Zn$_2$GeSiP$_4$ in I$\bar{4}$ / HSE06 / calculated E$_g$ (direct): 2.07 eV
ScO2 in C2/m / HSE06 / calculated E$_g$ (direct): 5.53 eV
ordered AgTe$_{0.5}$S$_{1.5}$ in Cc / HSE06 / calculated E$_g$ (direct): 1.97 eV / calculated band gap including spin-orbit coupling: 1.94 eV
Ba$_2$PCl in R$\bar{3}$m / HSE06 / calculated E$_g$ (direct): 1.90 eV
Zr$_2$La$_2$O$_7$ in Cmc2$_1$ / HSE06 / calculated E$_g$ (direct): 5.34 eV
NaC$_3$H$_{10}$P$_2$O$_7$N·H$_2$O in P$\bar{1}$ / HSE06 / calculated E$_g$ (direct): 6.76 eV
AlVO4-type AlPO$_4$ / HSE06 / calculated E$_g$ (direct): 7.86 eV
Bi$_2$Ba$_3$O$_6$ in I4/mmm / HSE06 / calculated E$_g$ (direct): 1.67 eV
CaKAsO$_4$ in Cmcm / HSE06 / calculated E$_g$ (direct): 5.76 eV
2H-WTe2 in P63/mmc / HSE06 / calculated E$_g$ (direct): 1.36 eV
BiGeSe in C2/m / HSE06 / calculated E$_g$ (direct): 0.50 eV / calculated band gap including spin-orbit coupling: 0.24 eV
Li5Ni3Mn2O10 in P-1 / r2SCAN+U / calculated E$_g$ (direct): 0.68 eV
half-Heusler RhZrSb / r2SCANh / calculated E$_g$ (direct): 2.64 eV / density: 8.48 g/cm^3 / energy relative to competing phases: -350 meV/atom
Cs3LiPb4 in Cmcm / HSE06 / calculated E$_g$ (direct): 0.90 eV / calculated band gap including spin-orbit coupling: 0.73 eV
SnCdAg$_2$Se$_2$S$_2$ in C2 / HSE06 / calculated E$_g$ (direct): 1.00 eV / calculated band gap including spin-orbit coupling: 0.97 eV
Zn$_2$HgMg$_2$Se$_5$ in I$\bar{4}$m2 / HSE06 / calculated E$_g$ (direct): 1.92 eV
PN$_5$S$_3$F$_2$ in R3m / HSE06 / calculated E$_g$ (direct): 3.77 eV
La2WO6 in I-42m / PBE0 / calculated E$_g$ (direct): 6.59 eV / density: 6.20 g/cm^3 / energy relative to competing phases: 95 meV/atom
BaTe$_3$ in P$\bar{4}$2$_1$m / HSE06 / calculated E$_g$ (direct): 1.60 eV
TiCrBr$_6$ in P$\bar{3}$1c / r2SCAN+U+rVV10 / calculated E$_g$ (direct): 1.32 eV
BaDy2NiO5 in Immm / HSE06 (remark: 4f levels left out) / calculated E$_g$ (direct): 3.83 eV
RbYMnWO6 in P21 / HSE06 / calculated E$_g$ (direct): 3.40 eV / calculated band gap including spin-orbit coupling: 3.18 eV
Hg$_3$Te$_2$Br$_2$ in I2$_1$3 / HSE06 / calculated E$_g$ (direct): 2.66 eV / calculated band gap including spin-orbit coupling: 2.47 eV [measured: band gap 2.7 eV (cubic)]
AlSb in F-43m / HSE06 / calculated E$_g$ (direct): 2.24 eV [measured: smallest direct gap 2.2 eV (Gamma-point gap)]